Calculated properties

Formula  Space group  System  Theory  Remark  Result
gaseous PdCpF  -  name: (cyclopentadienyl)fluoropalladium  G0W0@ωB97X-D3(BJ)//ωB97X-D3(BJ)  not checked against measurements; a ground state's spin is unsure  binding energy of occupied level 7 (counted from the highest, with levels of like energy grouped) 11.0 eV; binding energy of occupied level 8 (counted from the highest, with levels of like energy grouped) 11.5 eV; binding energy of occupied level 9 (counted from the highest, with levels of like energy grouped) 11.8 eV; binding energy of occupied level 10 (counted from the highest, with levels of like energy grouped) 12.7 eV; binding energy of occupied level 11 (counted from the highest, with levels of like energy grouped) 12.7 eV; binding energy of occupied level 12 (counted from the highest, with levels of like energy grouped) 13.0 eV
cubic scandium(III) oxide  -  complex of an O vacancy and a substitutional F impurity at the O site, charge -3, atom: F with 4 Sc at 2.15 to 2.53 Å and 5 O at 2.69 to 2.78 Å, part of the defect  r²SCAN ΔSCF  such values missed their lab check, which had only other elements  core-level F 1s binding-energy shift (relative to F on O's site at charge +1) -1.50 eV; initial-state part of the F 1s shift (relative to F on O's site at charge +1) -1.31 eV; final-state (screening) part of the F 1s shift (relative to F on O's site at charge +1) -0.19 eV
bilayer of a-HfO$_{2}$ on top of a-SiO$_{2}$  -  interstitial H (charge -1; 5.2 Å into the amorphous HfO2 from the interface; nearest its centre are H at 0.0 Å, Hf at 2.0 Å and Hf at 2.1 Å) in a stack  PBEsol on HSE06 geometries  atoms' shifts narrowly missed their lab check; one small model of the interface; includes a wider rearrangement of the stack  initial-state Hf 4f binding-energy shift caused by the defect (one atom 2.0 Å from the defect's centre) -0.12 eV; initial-state Hf 4f binding-energy shift caused by the defect (one atom 2.1 Å from the defect's centre) -0.29 eV; initial-state Hf 4f binding-energy shift caused by the defect (one atom 2.2 Å from the defect's centre) -0.08 eV; initial-state O 1s binding-energy shift caused by the defect (one atom 2.2 Å from the defect's centre) -0.17 eV; initial-state O 1s binding-energy shift caused by the defect (one atom 2.3 Å from the defect's centre, the lower in value of 2 sorts there) -0.47 eV; initial-state O 1s binding-energy shift caused by the defect (one atom 2.3 Å from the defect's centre, the higher in value of 2 sorts there) -0.26 eV
clean GaAs(110) surface  -  reaction H2S(g) → SH* + H* (dissociative adsorption; SH goes to the Ga atom and H to the As atom) at two bonded surface atoms (bare Ga and bare As), 1.35 nm² cell  transition-state theory on ωB97M-V//r²SCAN+rVV10  r2SCAN+rVV10 missed its lab check on barriers  log10 of the rate of crossing the barrier in s⁻¹ (from the gas at 1 Torr, per free site, 400 °C) -1.0; log10 of the rate of crossing the barrier in s⁻¹ (from the gas at 1 Torr, per free site, 550 °C) -0.3; log10 of the rate of crossing the barrier in s⁻¹ (from the gas at 1 Torr, per free site, 700 °C) 0.1; log10 of the rate constant of crossing the barrier in s⁻¹ (from the adsorbed state, 400 °C) 4.6; log10 of the rate constant of crossing the barrier in s⁻¹ (from the adsorbed state, 550 °C) 6.1; log10 of the rate constant of crossing the barrier in s⁻¹ (from the adsorbed state, 700 °C) 7.2
hydroxylated (101) face of α-cristobalite SiO$_{2}$ with 4.9 OH nm⁻² present as single silanols  -  band of the rock of CH3 bonded to C (mixed with the rock of CH2 bonded to C and O; the highest in wavenumber of 3 such; 3 modes per cell) at the reacting site after the step O-H* + Hf(OEt)4 → O-Hf(OEt)3* + EtOH, 1.6 nm² cell  r²SCAN+rVV10  not checked against measurements; the product may have lower forms  infrared intensity (per cell, field normal to the surface) 16 km/mol
bare Al(111)  -  O atom (in H2O; bonded to 2 H, and to Al of the surface) of reacted H2O2 (split into H2O (on Al) and O (on Al)), coverage 0.91 per nm²  r²SCAN+rVV10  other products may be lower  bond length O-H 0.97 Å; bond length O-Al (to the surface) 2.04 Å; height above the adsorbate-free surface's top heavy atom 2.5 Å
cubic gold  Fm$\bar{3}$m, #225  free-standing (111) nanofilm (thickness 0.71 nm), 3 atomic layers, with 6.8 H atoms/nm² adsorbed in an ordered layer on the top face, 300 K, current along [10-1]  RPBE on rescaled r²SCAN geometries  not checked against measurements  ballistic conductance per width (Fermi level shifted by -0.2 eV) 6.01 G₀/nm; ballistic conductance per width (Fermi level shifted by -0.1 eV) 6.37 G₀/nm; ballistic conductance per width (Fermi level shifted by +0.1 eV) 5.87 G₀/nm; ballistic conductance per width (Fermi level shifted by +0.2 eV) 5.94 G₀/nm
reaction of adsorbed Al(CH₃)₃ with adsorbed WBr₅ to form adsorbed Al(CH₃)₃Br and WBr₄ on W(110)  -  -  optB88-vdW//rev-vdW-DF2  this method puts whole depositions too far uphill; a bond is so stretched that an adsorbate may be little more than its pieces  reaction energy (each species adsorbed separately) -1.16 eV
Si$_{2}$H$_{6}$* → SiH$_{3}$SiH$_{2}$* + H* over Ni-terminated δ-Ni$_{2}$Si(100) (axes b < a < c) in the presence of 5.7 Cl per nm²  -  1.05 nm² cell  RPBE//rev-vdW-DF2  the layer rearranges into a higher form than its reference, and a lower one may exist; an adsorbate has partly split; the barrier may be too high, as the path starts above the reactants' lowest state; the saddle has no imaginary mode on a rigid slab  reverse activation barrier from the separately adsorbed products 0.78 eV
Ir(111), with a quarter layer of O in fcc hollows (2×2)  -  band of the C-C stretch of CH bonded to two C and Ru (mixed with the bend of CH bonded to two C and Ru; C-C stretch of CH2 bonded to two C; the highest in wavenumber of 4 such; one mode per cell) at the reacting site after the step Ru(EtCp)2 → C14H17Ru* + H* (Ru(EtCp)2 dissociates at a C-H bond of an ethyl's CH3), 1.0 nm² cell  rev-vdW-DF2  not checked against measurements; the product may have lower forms  infrared intensity (per cell, field normal to the surface) 0.4 km/mol
the gas-phase ligand exchange RuH(O)F3 + BH3 → RuH2(O)F2 + BH2F  -  -  transition-state theory with Eckart tunneling on CCSD(T)//ωB97X-D3(BJ)  not checked against measurements; a species has a lower, rearranged form; overstated, as the saddle lies below the reactants; its basis overbinds saddles with such heavy atoms, so the barrier is probably too low  log10 of the rate constant in cm³ molecule⁻¹ s⁻¹ (100 °C, high-pressure limit) -11.4; log10 of the rate constant in cm³ molecule⁻¹ s⁻¹ (200 °C, high-pressure limit) -11.6; log10 of the rate constant in cm³ molecule⁻¹ s⁻¹ (300 °C, high-pressure limit) -11.8; log10 of the rate constant in cm³ molecule⁻¹ s⁻¹ (400 °C, high-pressure limit) -11.9
ligand-exchange pathway from RhCl(CO)$_{2}$ + BBr$_{3}$ to RhBr(CO)$_{2}$ + BBr$_{2}$Cl in the gas phase  -  -  CCSD(T)//ωB97X-D3(BJ)  not checked against measurements  reaction enthalpy at 298 K -28.7 kJ/mol
(0001) slab in vacuum with 7 cation layers cleaved from bulk wurtzite ZnO (space group P6_3mc)  -  2×2 cell, with 2 × (OH⁻ added on the positive face and H⁺ added on the negative face), doped with 2 N for O and 1 O vacancy per 36 Å² cell, dopants in the outermost cation layer at the polarization's negative face  PBEsol on r²SCAN+rVV10 geometries  the same calculation in r2SCAN+rVV10 missed its lab check; unsure, as the film's gap is nearly or fully closed in r2SCAN+rVV10 with the dopants in the middle  segregation energy from the film's middle (negative if favorable) -1.170 eV per N
rearranged form of amorphous HfO2 with F  -  recoil ejection of O from the surface, kick along the outward normal to the O atom, which has 2 O-Hf bonds to the surface and lies 2.49 Å below the highest atom, 1.19 nm² cell at 0 K  r²SCAN molecular dynamics  not checked against measurements; a learned potential made the glass; from the kinematics of one elastic head-on hit from behind, so not a sputtering threshold  minimum He ion energy to give the threshold recoil 19.7 eV; minimum Ne ion energy to give the threshold recoil 12.8 eV; minimum Ar ion energy to give the threshold recoil 15.5 eV; minimum Kr ion energy to give the threshold recoil 23.5 eV; minimum Xe ion energy to give the threshold recoil 32.6 eV; minimum electron energy to give the threshold recoil 85.1 keV
thermal TiF$_{4}$/SiH$_{2}$Cl$_{2}$ ALD of TiSi$_{2}$ on C54-TiSi$_{2}$(131) with Si/Ti termination (a < b < c setting)  -  doses: 10 Pa for 2 s then 100 Pa for 10 s, with 5 s purges  a mean-field microkinetic model on RPBE//rev-vdW-DF2 (worse than guessing on published processes)  this model missed its lab check; some by-products' volatility is assumed; saturation is unsure, as dense layers rebuild the surface; no growth of TiSi2; that may be false, as this functional puts deposition too far uphill  net Si growth per cycle (100 °C) 0.00 atoms/nm²; net Ti growth per cycle (100 °C) 0.00 atoms/nm²; net Si growth per cycle (200 °C) 0.00 atoms/nm²; net Ti growth per cycle (200 °C) 0.00 atoms/nm²; net Si growth per cycle (300 °C) 0.00 atoms/nm²; net Ti growth per cycle (300 °C) 0.00 atoms/nm²
unsupported (100) nanosheet comprising 6 cationic layers of orthorhombic Pca21-Hf$_{0.5}$Zr$_{0.5}$O$_{2}$  -  polar axis c, Hf and Zr in alternate planes, with 1 HCl taken up on each face per 26 Å² cell  HSE06 on r²SCAN+rVV10 geometries  not checked against measurements; the bare film is only metastable; sensitive to the arrangement of H  change in ionisation energy from the bare film (from the bulk band edge, mean of both faces) 0.57 eV
cubic ruthenium monosilicide  Pm$\bar{3}$m, #221  in shear on (112) along [11-1], other stresses relaxed  r²SCAN  past the first instability in r2SCAN  strain energy (at 14% shear strain) 95.5 meV/atom; strain energy (at 17.5% shear strain) 141.8 meV/atom; strain energy (at 21% shear strain) 191.4 meV/atom; strain energy (at 24.5% shear strain) 242.6 meV/atom; strain energy (at 28% shear strain) 293.7 meV/atom; strain energy (at 31.5% shear strain) 343.1 meV/atom
Nb in place of one Si atom 1.9 Å below the Si-terminated TaSi2(10-12) surface  -  -  BEEF-vdW on rescaled rev-vdW-DF2 geometries  the same calculation in rev-vdW-DF2 missed its lab check on pure metals  substitution energy (Nb taken from solid Nb, Si returned to solid Si) 1.76 eV; segregation energy (from the like site 4.2 Å deep, negative if this site is favored) -0.11 eV
amorphous oxide of In and Zn in the atomic ratio 2:1  -  O atom (bonded to 3 In at 2.10 to 2.15 Å), defect-free, quenched sample 5  r²SCAN with semicore states  such values missed their lab check; a learned potential made the glass  quadrupole coupling C_Q of ¹⁷O 3.25 MHz
alpha-quartz germanium oxide  -  complex of a substitutional N impurity at the O site and a substitutional Hf impurity at the Ge site, charge +1, spin 1, about C1 symmetry, nucleus: O with 1 Ge at 1.73 Å and 1 Hf at 1.92 Å, 2.82 Å from the atom with the most spin  r²SCAN on HSE06 geometries  -  quadrupole coupling eQVzz/h of ¹⁷O -4.68 MHz; net spin on the atom (in its Voronoi cell) 0.028 electrons
(CH$_{3}$)$_{3}$CNH$_{2}$* → (CH$_{3}$)$_{3}$CNH* + H* on Mo(110) precovered with 2.9 (CH$_{3}$)$_{3}$CN/nm²  -  1.75 nm² cell  harmonic transition-state theory on r²SCAN+rVV10//rev-vdW-DF2  the same calculation in rev-vdW-DF2 missed its lab check on clean surfaces' barriers; may be too fast, as any rise to the separated fragments isn't counted  log10 of the forward rate constant in s⁻¹ (200 °C) 5.8; log10 of the forward rate constant in s⁻¹ (300 °C) 7.1; log10 of the forward rate constant in s⁻¹ (400 °C) 8.0; log10 of the reaction probability per collision from the gas (300 °C, if the layer doesn't block it) -6.6
reaction Si$_{3}$H$_{8}$* → SiH$_{3}$SiH$_{2}$* + SiH$_{3}$* on the Ni/Si termination of NiSi(111) precovered by Cl at 6.9 per nm²  -  1.16 nm² cell  harmonic transition-state theory on RPBE//rev-vdW-DF2  -  log10 of the backward rate constant in s⁻¹ (300 °C, per site at unit coverages) -11.0; log10 of the reaction probability per collision from the gas (300 °C, if the layer doesn't block it) -35.2
a-InGaZnO (In:Ga:Zn = 3:2:1)  -  In atom (bonded to 5 O at 2.10 to 2.39 Å), defect-free, quenched sample 8  LAK on r²SCAN geometries  such values missed their lab check, which had only other elements; a learned potential made the glass  quadrupole coupling C_Q of ¹¹⁵In 157 MHz
P in-diffusion saddle point for the mixed Co–Si termination of CoSi$_{2}$(110)  -  1.2 P atoms/nm², between its most stable site up to 2.15 Å deep and that 2.15 to 4.3 Å deep  rev-vdW-DF2  the saddle leads to a state with a displaced host atom  height of P above the clean surface's top atoms -2.01 Å; distance from P to the nearest Co 2.19 Å; distance from P to the nearest Si 2.32 Å; Bader charge of P -0.71 e
cubic Y2O3  Ia-3  N on O's site next to a vacancy of Y, charge +4, C1 symmetry, local vibrational mode: the 4th highest of 6  r²SCAN  its lab check passed, but had no case like this  isotope shift of the harmonic wavenumber (¹⁵N in place of ¹⁴N at the defect's N) -19.5 cm-1
complex of one indium vacancy and 3 hydrogen atoms near the a-HfO$_{2}$/a-In$_{2}$O$_{3}$ interface  -  3.0 Å into the amorphous In2O3 from interface 1  HSE06  one site in one model; includes a wider rearrangement of the stack; an unsure charge correction; not checked against measurements  passivation reaction energy (negative if exothermic) exchanging atoms with H2 molecules (Fermi level at mid-gap of amorphous In2O3) -7.66 eV
HfO$_{2}$/SiO$_{2}$ on s-Si$_{0.75}$Ge$_{0.25}$(001) (pseudomorphic to Si)  -  Si atom (bonded to 1 O at 1.62 Å, 1 F at 1.78 Å, 1 Si at 2.35 Å and 1 Ge at 2.44 Å; bonded to the added F; 0.3 Å into the Si0.75Ge0.25 from the Si0.75Ge0.25/SiO2 interface at the channel's upper face) at an O vacancy with added F (charge +1; at the Si0.75Ge0.25/SiO2 interface at the channel's upper face) in a stack  r²SCAN ΔSCF on HSE06 geometries  atoms' shifts narrowly missed their lab check; one small model of the interface; the alloy is an ordered stand-in; a final state kept from drawing electrons into an empty level; the frozen core made Si's shifts 12% too large in test molecules  core-level Si 2p binding-energy shift (relative to the mean line inside the Si0.75Ge0.25 without the defect) 3.00 eV
P42/nmc tetragonal ZrO$_{2}$ containing 6.25% scandium and 3.12% tungsten on the metal sites  -  stress-free, one quasi-random Zr29Sc2WO64 cell  r²SCAN  not checked against measurements; the cell is held, and may deform if free  mean optical permittivity 5.06
substitutional F on the O site in amorphous In-Zn-O (In:Zn = 1:1)  -  at an O site originally bonded to In at 2.10 Å, In at 2.14 Å, In at 2.17 Å, In at 2.18 Å  HSE06  a learned potential made the glass; not checked against measurements; one site in one model  Fermi level, counted upwards from the conduction band minimum, at which the ion takes two electrons and parts into a neutral O vacancy and a distant ion (charge +1) 0.60 eV
diamond cubic elemental silicon  -  Rh interstitial, charge +1, spin 1, about Td symmetry, nucleus: Si with 4 Si at 2.33 to 2.40 Å and 1 Rh at 2.48 Å, 2.48 Å from the atom with the most spin, mean of 4 alike  HSE06  -  net spin on the atom (in its Voronoi cell) 0.105 electrons; net s spin on the atom (in its PAW sphere) 0.003 electrons; net p spin on the atom (in its PAW sphere) 0.050 electrons; net d spin on the atom (in its PAW sphere) -0.002 electrons
amorphous oxide of In and Zn in the atomic ratio 1:5  -  Zn atom (bonded to 5 O; to 4 O without the defect; 2.41 Å from the defect) at interstitial H (charge +1; as a hydroxyl; nearest metals Zn at 2.4 Å, Zn at 2.4 Å, Zn at 2.5 Å, Zn at 2.8 Å and Zn at 2.8 Å)  HSE06 on r²SCAN geometries  such values missed their lab check; a learned potential made the glass  quadrupole coupling C_Q of ⁶⁷Zn -12.5 MHz
hexagonal gallium(III) nitride  -  complex of a substitutional Zn impurity at the Ga site and a substitutional Zn impurity at the Ga site, charge 0, spin 1, about Cs symmetry, nucleus: Ga with 4 N at 1.92 to 1.97 Å, 3.3 Å from the atom with the most spin  PBEsol on HSE06 geometries  probably depends on the cell's size; the isotropic part lacks core polarization  isotropic ⁶⁹Ga hyperfine coupling a -13.0 MHz; axial ⁶⁹Ga hyperfine coupling b (A∥ = a + 2b) 0.91 MHz